Relaxed structures from a DFT study of interstitial O near the interface of amorphous ZrO2 on amorphous SiO2

They can include metastable forms and reference structures, such as a clean host or a free molecule. Learned potentials proposed many of the starting structures, and made any amorphous part.

A periodic cell (O150Si35Zr40), relaxed in r2SCAN:
225
Lattice="11 0 0 0 11 0 0 0 24.5741" pbc="T T T"
Si 7.94 2.311 0.212
O 6.931 3.603 0.165
Zr 7.999 7.295 0.167
Zr 3.189 10.707 0.2
O 0.64 8.606 0.436
O 1.127 3.224 0.515
Zr 4.317 7.59 0.827
O 6.991 1.17 0.941
O 9.281 2.745 1.034
O 1.496 0.216 1.236
Zr 10.558 4.638 1.165
O 6.239 8.011 1.306
Zr 10.703 10.241 1.256
O 8.684 5.737 1.395
O 8.981 8.654 1.482
Zr 7.257 10.029 1.555
O 3.942 0.771 1.802
O 3.275 9.187 1.921
Zr 2.224 2.089 2.009
O 9.05 0.141 2.053
O 4.134 3.213 2.295
O 0.565 5.978 2.308
O 3.415 6.676 2.377
Zr 5.687 1.92 2.629
O 0.286 1.662 2.997
O 7.423 2.925 2.995
O 0.223 9.124 2.976
O 5.831 10.789 2.96
Zr 7.741 4.982 3.139
Zr 9.321 1.926 3.163
O 9.826 4.145 3.2
O 5.802 5.293 3.151
Zr 1.745 7.71 3.205
O 1.783 3.668 3.31
Zr 3.844 4.909 3.427
O 7.615 9.264 3.458
Zr 3.747 10.439 3.527
Zr 9.384 8.325 3.627
O 2.649 1.063 3.925
O 8.217 6.677 4.222
Zr 0.37 5.099 4.324
O 8.357 0.647 4.535
O 2.85 8.763 4.539
O 5.512 1.677 4.646
O 2.292 6.053 4.555
O 0.026 7.191 4.602
Zr 1.2 2.128 4.966
Zr 6.76 10.275 4.983
O 3.969 3.922 5.222
O 10.066 2.446 5.26
O 4.722 10.245 5.311
O 7.461 4.497 5.384
O 9.393 9.074 5.533
O 0.416 0.25 5.572
O 6.307 8.312 5.563
O 4.676 6.355 5.696
O 1.361 3.997 5.763
O 10.074 5.298 5.925
Zr 6.775 6.385 5.928
Zr 4.304 8.37 6.197
Zr 9.421 0.398 6.256
Zr 4.566 2.266 6.306
Zr 8.936 3.734 6.52
Zr 2.904 5.273 6.502
Zr 10.177 7.352 6.543
O 2.48 1.624 6.624
O 7.534 10.663 6.854
O 8.25 6.91 7.212
Zr 1.392 10.7 7.223
O 8.57 1.906 7.321
O 0.484 8.73 7.279
O 2.92 9.408 7.405
O 6.087 2.97 7.518
O 1.01 6.13 7.488
O 4.949 0.713 7.702
O 3.595 3.829 7.848
O 3.446 6.856 7.786
O 0.49 3.228 8.038
O 5.239 8.755 8.021
O 10.615 0.142 8.117
Zr 6.939 1.071 8.348
O 6.096 5.806 8.257
O 9.075 4.496 8.389
Zr 1.795 7.838 8.583
O 2.495 0.423 8.842
Zr 2.201 2.482 8.775
Zr 0.079 4.893 9.023
Zr 4.202 10.325 9.058
O 9.971 6.881 9.178
Zr 5.459 3.931 9.284
Zr 7.983 6.125 9.284
Zr 4.985 7.336 9.472
O 6.234 10.536 9.654
O 8.595 0.921 9.751
O 3.318 8.517 9.824
O 6.506 2.303 9.975
O 6.968 7.741 9.952
O 0.607 9.228 10.01
O 1.292 6.523 10.101
Zr 10.391 0.097 10.183
O 0.959 1.558 10.249
O 3.921 2.624 10.168
O 1.593 4.067 10.19
O 7.175 4.609 10.344
O 4.241 5.553 10.376
O 10.073 3.997 10.847
Zr 8.343 2.736 10.901
Zr 10.607 7.741 10.899
O 9.263 9.419 10.996
Zr 7.204 9.541 11.071
O 4.005 10.919 11.402
O 5.157 8.606 11.456
Zr 2.595 5.54 11.557
O 8.861 6.639 11.611
Zr 0.541 2.821 11.68
O 9.998 1.499 11.758
Zr 3.721 1.937 12.017
O 7.121 0.076 12.34
O 2.521 3.707 12.422
O 0.78 6.744 12.42
Si 4.215 9.599 12.356
O 1.893 1.234 12.704
O 7.626 2.645 12.709
Si 8.417 6.912 13.131
O 7.38 8.211 13.075
O 2.762 9.268 13.057
O 5.241 1.805 13.221
O 3.442 6.372 13.232
Si 6.814 1.363 13.273
O 5.194 9.765 13.683
O 9.768 7.361 13.933
O 7.752 5.743 14.038
Si 0.305 6.826 13.963
Si 1.402 1.23 14.234
O 0.364 2.551 14.197
Si 6.277 8.696 14.238
O 0.434 5.297 14.528
Si 1.956 9.358 14.475
O 0.966 10.685 14.512
Si 4.283 6.277 14.587
O 5.53 7.337 14.647
O 1.118 7.995 14.724
O 7.274 1.018 14.795
O 4.784 4.729 14.755
O 9.271 3.829 14.927
Si 10.864 3.874 15.077
O 2.599 1.669 15.201
Si 8.127 4.884 15.372
O 7.202 9.411 15.358
O 2.99 9.528 15.697
Si 7.631 10.901 15.885
O 6.905 4.06 16.018
O 3.516 6.603 16.005
Si 5.296 3.967 16.096
O 4.814 2.433 16.249
O 9.192 0.012 16.345
O 8.76 5.84 16.532
Si 3.36 1.857 16.619
O 0.302 3.752 16.605
O 0.369 1.2 17.241
Si 3.349 9.893 17.218
O 6.814 0.154 17.254
O 3.369 0.481 17.419
O 4.62 4.678 17.39
Si 4.167 6.231 17.452
O 2.487 2.824 17.582
O 4.849 9.46 17.566
Si 9.942 0.524 17.69
Si 0.891 2.696 17.682
O 5.567 6.979 17.722
Si 8.975 5.736 18.14
O 2.38 9.156 18.268
Si 6.122 10.135 18.281
O 9.132 1.677 18.505
O 9.003 4.206 18.607
O 10.295 6.54 18.602
O 3.125 6.614 18.617
O 7.049 8.872 18.702
O 10.146 10.332 18.755
O 7.772 6.372 18.966
Si 6.53 7.354 18.954
O 0.296 3.035 19.14
Si 9.677 2.962 19.346
Si 2.566 7.959 19.35
O 5.787 10.982 19.612
O 1.149 7.663 19.983
Si 10.631 7.175 20.059
Si 9.7 10.069 20.3
O 5.826 7.144 20.384
O 3.577 8.412 20.545
O 9.732 8.466 20.465
O 8.22 10.625 20.623
Si 6.784 0.326 20.838
O 9.359 2.87 20.917
O 6.943 1.922 20.983
O 10.425 6.059 21.224
O 10.718 10.858 21.289
Si 4.624 7.497 21.396
Si 8.04 2.75 21.844
O 3.83 6.17 21.866
O 7.499 4.216 22.234
O 6.09 10.776 22.182
O 5.313 8.3 22.643
O 0.843 1.801 22.744
O 0.937 7.434 22.726
Si 0.267 0.266 22.757
Si 10.58 6.486 22.798
O 2.426 4.049 22.905
O 5.007 4.133 23.031
Si 3.692 5.081 23.081
O 1.554 10.208 23.05
O 8.324 1.956 23.237
O 9.307 7.334 23.276
Si 6.045 9.617 23.281
Si 6.498 4.551 23.479
Si 1.827 2.736 23.659
Si 1.471 8.616 23.655
O 10.731 5.273 23.855
O 6.605 6.082 23.91
O 3.053 8.604 24.016
O 7.463 9.318 23.995
O 10.275 10.965 23.967
O 2.977 1.732 24.231
O 3.696 5.922 24.449
O 5.162 10.11 24.56

A periodic cell (O301Si70Zr80, charge +2), relaxed in HSE06:
451
Lattice="11 11 0 -11 11 0 0 0 24.5741" pbc="T T T"
Zr -2.977 7.381 0.109
O -3.957 14.694 0.13
O 6.971 14.697 0.126
Zr -2.97 18.369 0.137
Si -2.986 13.388 0.218
Si 7.942 13.387 0.226
Zr -7.733 10.786 0.264
Zr 3.263 10.773 0.257
O 0.731 8.694 0.475
O 0.695 19.745 0.484
O 1.178 3.28 0.582
O 1.192 14.29 0.595
Zr -6.684 7.621 0.929
Zr 4.324 7.612 0.914
O -3.941 12.267 0.971
O 6.997 12.262 0.98
O -1.731 2.825 1.09
O -1.677 13.82 1.106
Zr -0.402 4.673 1.153
Zr -0.376 15.682 1.189
O -4.773 8.041 1.253
O 6.232 8.024 1.264
Zr -0.221 10.32 1.28
O -9.415 11.292 1.315
O 1.573 11.275 1.315
Zr -0.232 21.374 1.317
O -1.99 8.731 1.412
O -2.001 19.745 1.427
O -2.282 5.854 1.47
Zr -3.734 10.102 1.513
Zr 7.241 10.091 1.513
O -2.267 16.863 1.508
O 3.356 9.256 1.94
O -7.038 11.902 1.918
O 3.957 11.88 1.902
O -7.634 9.275 1.96
O -1.927 11.151 2.031
O 9.02 11.163 2.031
Zr -8.783 13.131 2.114
Zr 2.229 13.14 2.107
O 0.639 5.895 2.329
O 0.66 16.927 2.341
O 3.458 6.699 2.515
O 4.187 14.368 2.538
O 3.454 17.715 2.525
O -6.802 14.387 2.559
Zr -5.315 12.978 2.719
Zr 5.659 12.96 2.743
O 0.189 1.521 3.03
O 0.213 9.101 2.97
O -5.158 10.817 2.965
O 5.815 10.801 2.974
O 0.237 12.62 3.024
O -3.595 14.038 3.024
O 7.375 14.026 3.016
O 0.213 20.143 2.985
Zr -1.74 1.919 3.143
Zr -3.13 4.996 3.148
Zr -1.706 12.926 3.139
O -1.193 4.16 3.244
Zr -3.093 16.013 3.207
Zr 1.677 7.659 3.27
O -3.443 9.169 3.345
O -1.157 15.177 3.263
Zr 1.691 18.704 3.288
Zr -1.65 8.294 3.446
O 7.545 9.178 3.358
O 1.595 3.526 3.466
Zr 3.702 10.471 3.542
O 1.686 14.595 3.468
Zr -1.652 19.323 3.456
O -5.05 5.497 3.649
Zr -7.27 10.486 3.559
Zr 4.013 5.081 3.717
Zr 3.953 16.053 3.703
O -5.014 16.514 3.678
O -8.44 12.043 3.995
O 2.577 12.056 3.983
O -2.676 6.654 4.309
Zr 0.384 5.012 4.375
O -2.771 11.622 4.42
O 8.209 11.627 4.441
Zr 0.409 16.062 4.381
O -2.642 17.686 4.353
O -0.062 7.128 4.481
O -0.043 18.172 4.482
O -8.235 8.805 4.572
O 2.733 8.783 4.563
O 2.214 5.994 4.661
O -5.586 12.706 4.674
O 5.396 12.703 4.7
O 2.227 17.034 4.678
Zr -4.29 10.15 4.897
Zr 6.68 10.15 4.908
Zr 1.16 13.065 5.043
Zr 1.127 2.018 5.056
O -1.007 2.375 5.259
O -6.29 10.218 5.285
O 4.679 10.2 5.268
O -0.986 13.388 5.253
O -1.712 9.071 5.366
O -7.092 14.884 5.403
O 3.906 14.903 5.405
O -1.703 20.124 5.372
O -3.415 4.423 5.484
O -4.819 8.224 5.519
O 6.176 8.211 5.524
O -3.361 15.453 5.499
O 4.513 6.305 5.634
Zr -4.43 6.26 5.669
O 0.3 11.225 5.656
Zr -4.414 17.256 5.745
O 4.523 17.323 5.666
O -10.698 11.214 5.838
O 1.287 3.886 5.895
O 1.287 14.931 5.895
O -0.827 5.307 6.067
Zr -1.76 11.424 6.145
O -0.797 16.354 6.078
Zr -6.828 8.403 6.227
Zr 4.16 8.392 6.2
Zr 9.215 11.389 6.157
Zr -1.124 7.338 6.302
Zr -1.108 18.368 6.302
Zr -6.476 13.189 6.385
Zr 4.491 13.211 6.413
Zr -1.994 3.68 6.604
Zr 2.804 5.189 6.639
Zr -1.923 14.688 6.615
O -8.529 12.613 6.717
O 2.45 12.622 6.71
Zr 2.801 16.189 6.673
O -3.643 10.686 6.762
O 7.322 10.701 6.769
O -2.918 6.759 7.112
O -2.884 17.818 7.129
O 0.491 8.158 7.211
Zr 0.939 10.205 7.195
O 0.515 19.123 7.24
O -2.568 12.88 7.264
O 8.447 12.857 7.305
Zr -10.098 10.154 7.381
O -8.178 9.747 7.484
O 2.827 9.656 7.46
O 3.272 7.019 7.579
O 3.216 18.041 7.574
O -6.064 11.581 7.66
O 4.922 11.579 7.653
O -5.025 13.888 7.657
O 5.964 13.881 7.687
O -1.052 10.418 7.838
O 5.15 8.819 7.949
O 9.82 10.321 7.912
O 3.474 3.72 8.038
O 1.268 5.609 8.037
O -5.871 8.755 7.996
O 3.473 14.695 8.03
O 1.295 16.549 8.114
O -5.07 16.796 8.141
O 0.188 3.062 8.248
O 0.123 14.032 8.18
O -5.143 5.749 8.255
Zr -4.159 11.965 8.326
Zr 6.801 11.999 8.347
O -2.072 4.305 8.545
O -2.088 15.302 8.537
Zr 1.972 2.259 8.56
Zr 1.91 13.262 8.64
Zr 1.721 7.525 8.829
O 1.098 11.393 8.803
O -10.105 11.501 8.938
Zr 1.717 18.436 8.909
Zr -3.157 6.044 9.042
Zr -3.122 17.061 9.035
Zr -6.899 10.328 9.088
Zr 4.029 10.394 9.08
Zr -0.071 4.708 9.307
Zr -5.762 15.015 9.288
Zr -0.097 15.65 9.349
O -1.14 6.553 9.373
Zr -6.049 7.353 9.432
Zr 5.019 7.45 9.351
Zr 5.161 14.996 9.366
O -1.138 17.533 9.377
O -4.848 10.444 9.711
O 6.116 10.463 9.732
O -7.618 12.262 9.656
O 3.455 12.352 9.68
O 0.456 19.968 9.732
O -7.764 8.501 9.782
O 3.269 8.507 9.766
O 0.481 8.939 9.82
Zr -0.761 10.755 9.842
Zr 10.106 10.764 9.805
O -2.521 12.091 9.762
O 8.558 12.134 9.814
O -4.008 7.624 9.874
O 7.014 7.643 9.898
O 3.997 5.806 9.98
O 3.838 16.787 10.07
O -4.974 13.199 10.15
O 6.086 13.221 10.162
O -4.022 15.603 10.25
O -4.038 4.626 10.302
O 1.457 14.579 10.448
O 1.2 6.303 10.501
O 1.489 3.68 10.557
O 1.126 17.291 10.614
Zr -2.942 13.862 10.71
O -1.84 9.262 10.846
O 9.105 9.299 10.808
Zr 8 13.91 10.755
O -1.064 3.688 11.001
O -1.13 14.75 11.009
Zr -0.546 18.668 11.049
Zr -0.522 7.612 11.071
Zr -3.866 9.339 11.112
O -6.912 14.655 11.085
Zr 7.075 9.385 11.158
O -0.083 11.999 11.158
O 4.066 14.649 11.187
Zr 2.836 5.221 11.412
O -5.816 8.334 11.402
O 5.165 8.337 11.42
O -7.045 10.588 11.449
O 3.911 10.59 11.403
Zr -6.673 12.684 11.484
Zr 4.182 12.681 11.624
Zr 2.658 16.093 11.61
O -0.206 0.842 11.693
O -2.061 6.554 11.955
Zr 0.384 2.846 12.053
Zr 0.281 13.678 12.053
O -2.004 17.69 12.083
Si -6.745 9.279 12.349
Si 4.204 9.3 12.328
O -3.647 10.843 12.327
O 7.404 10.911 12.332
O -8.569 12.95 12.514
O 2.376 12.866 12.575
O -3.06 13.365 12.577
O 7.938 13.441 12.626
O 0.426 18.879 12.715
O 0.464 7.343 12.764
O -0.044 0.234 12.958
O -5.498 12.578 13.04
O 3.474 5.92 13.149
O -3.722 8.106 13.109
O 2.922 8.705 13.107
O 5.508 12.587 13.059
O 7.276 8.24 13.167
O -7.978 8.6 13.161
Si -3.944 12.151 13.213
Si 7.066 12.2 13.236
O 1.046 15.394 13.151
O 3.512 16.875 13.218
Si -2.624 6.908 13.405
O 5.223 9.753 13.542
Si -2.567 18.118 13.511
O 0.68 3.921 13.634
O -5.739 9.667 13.591
O 0.323 1.336 13.801
O 0.254 12.93 13.902
O 1.674 10.754 14.025
Si -8.941 12.323 13.954
Si 1.738 12.343 14.012
O -8.549 10.825 14.139
O -3.3 5.692 14.229
Si 0.065 7.347 14.317
Si -4.783 8.576 14.296
Si 6.17 8.705 14.318
Si 0.111 18.675 14.272
O -1.529 7.633 14.359
Si 2.208 9.315 14.448
O -1.332 15.254 14.398
O -3.251 16.954 14.388
O -1.486 18.889 14.447
Si 4.319 6.082 14.522
Si -8.528 9.271 14.54
O -5.577 7.217 14.596
O 5.334 7.361 14.587
Si 0.262 15.644 14.589
Si 4.32 17.005 14.607
O -3.558 11.862 14.748
O -5.906 15.668 14.697
O 7.489 11.923 14.77
O 0.472 17.224 14.847
O 4.935 15.528 14.89
O -1.541 3.982 15.004
O 0.965 8.473 15.014
O 1.019 19.78 15.018
Si 0.025 4.401 15.062
O 0.314 5.971 15.109
O 2.686 12.918 15.156
O -8.406 13.206 15.154
Si -2.568 15.804 15.31
O -3.89 9.295 15.43
Si -2.834 4.81 15.52
O 7.056 9.416 15.469
O 3.276 9.431 15.64
O -7.555 9.139 15.813
O -3.766 14.831 15.844
O 3.455 6.282 15.894
Si -3.381 10.781 15.917
Si 7.73 10.853 15.941
Si -5.379 14.938 16.046
O 0.699 14.922 15.962
O 3.509 17.351 15.984
O 7.023 14.84 16.129
O -6.061 13.482 16.271
Si 5.405 14.834 16.286
O 0.603 3.757 16.401
O 9.297 10.895 16.4
O -1.87 10.878 16.494
Si -7.562 12.972 16.542
O 4.799 13.35 16.541
O -1.837 16.402 16.615
O -2.338 5.815 16.684
Si 3.247 12.894 16.668
O -7.67 11.44 16.96
O 0.163 12.498 16.989
O 0.43 1.245 17.22
Si 3.341 9.912 17.177
O -4.324 11.153 17.166
Si -7.596 9.873 17.254
O 6.994 11.267 17.307
O 2.927 11.454 17.3
Si 0.782 13.99 17.276
O -5.929 15.806 17.315
Si 4.145 6.146 17.367
Si 4.223 17.22 17.445
O 4.813 15.707 17.524
Si 0.989 2.743 17.59
O -5.438 7.118 17.633
O 4.859 9.897 17.604
O 2.368 13.901 17.574
O 2.606 2.774 17.672
O 5.158 7.35 17.731
Si 10.035 11.545 17.704
Si -1.074 11.684 17.656
O 2.477 8.932 18.107
O -6.251 9.611 18.054
O -8.71 9.217 18.217
Si -2.163 16.708 18.16
O -3.516 17.521 18.218
Si -2.1 5.771 18.277
Si 6.172 10.358 18.338
Si -4.836 10.255 18.388
O -1.955 12.812 18.447
O 3.015 6.319 18.514
O 9.219 12.729 18.475
O 0.023 14.524 18.61
O 3.171 17.695 18.569
O -0.766 6.581 18.667
O -3.913 8.965 18.716
O -2.058 4.255 18.781
Si 6.374 7.484 18.788
O 6.938 8.996 18.762
O 10.261 10.418 18.838
O -0.638 10.632 18.805
O -0.975 17.584 18.772
Si -4.516 7.466 18.917
O 0.335 3.179 18.999
O -2.419 15.346 18.978
O -3.312 6.444 19.051
Si 2.634 7.758 19.209
Si -1.247 3.001 19.335
Si -1.421 14.121 19.254
Si 2.518 19.004 19.287
O -4.989 11.203 19.663
O 5.886 11.215 19.66
O 1.248 7.582 19.949
O 1.105 18.605 19.864
Si -0.301 7.24 20.064
Si -0.413 18.223 20.127
O 5.968 7.043 20.298
O -5.295 7.287 20.31
O 3.71 8.257 20.329
Si -1.1 10.222 20.305
O -1.076 8.617 20.416
Si 9.791 10.162 20.369
O -7.567 8.482 20.553
O -1.204 19.566 20.579
O -2.583 10.741 20.67
O 8.313 10.735 20.661
O -1.461 2.848 20.934
Si -3.999 11.469 20.891
Si 6.895 11.467 20.883
O -1.401 13.886 20.87
O -3.84 13.056 21.041
O 7.076 13.053 21.031
O -0.537 6.175 21.274
Si 4.758 7.475 21.289
O -0.086 10.933 21.35
O -0.527 17.137 21.329
Si -6.444 7.637 21.368
O 10.814 10.929 21.375
Si -2.782 2.822 21.866
O 3.957 6.214 21.9
Si -2.696 13.847 21.853
O 3.836 17.306 21.937
O -3.307 4.299 22.235
O -4.73 10.921 22.212
O 6.194 10.914 22.218
O -3.258 15.308 22.234
O 5.382 8.426 22.468
O -5.71 8.495 22.557
O 0.971 1.891 22.796
Si -0.345 6.598 22.828
O 1.02 7.528 22.762
Si -10.618 11.366 22.815
Si 0.415 11.354 22.812
O 0.973 12.889 22.819
O 1.024 18.537 22.788
O 5.121 15.252 22.924
Si -0.327 17.592 22.871
O 2.564 4.114 23.005
O 2.537 15.131 23.009
O -5.833 15.186 22.971
Si 3.853 5.125 23.106
O -9.327 10.312 23.13
O 1.704 10.3 23.144
Si 3.8 16.174 23.105
Si 6.072 9.688 23.227
O -1.6 7.458 23.317
Si -4.93 9.736 23.252
O 8.424 13.035 23.282
O -2.472 13.067 23.275
Si -4.389 4.627 23.401
Si -4.342 15.61 23.407
O -1.585 18.446 23.359
Si 1.936 2.811 23.736
Si 1.571 8.689 23.701
Si 1.938 13.819 23.746
Si 1.546 19.72 23.719
O -4.271 6.156 23.819
O -4.253 17.144 23.821
O -0.219 5.384 23.904
O -0.192 16.381 23.942
O 7.461 9.346 23.992
O -3.54 9.359 24
O -0.59 11.04 24.008
O 10.404 11.094 24.043
O 3.145 8.635 24.075
O -7.88 8.671 24.112
O -7.94 12.809 24.345
O 3.06 12.811 24.35
O 3.882 5.946 24.492
O 5.21 10.203 24.522
O -5.77 10.291 24.541
O 3.858 16.959 24.51
